DFT results

B_Si at the Σ3 (111)[1-10] STGB in fluorite-structured NiSi2 (substituting on the most open Si site, one solute atom per 0.88 nm²) was studied in r²SCAN (remark: not checked against measurements), where its segregation energy from a substitutional site in bulk NiSi2 (negative if bound) equals 0.48 eV. B in place of Si at the coincident-lattice interface between the Si-terminated (111) face of NiSi2 and the N-terminated (111) face of TiN (one solute atom per 0.88 nm², matched at 7:12 surface cells, rotated by 10.9°, TiN strained by -2.8% and -2.8%) was studied in GGA-PBEsol (remark: not checked against measurements; an idealized interface, with no sites tried inside the TiN; the solute relaxes over 1 Å off that site), where its segregation energy from a substitutional site in bulk NiSi2 (negative if bound) (most stable site) equals -0.69 eV.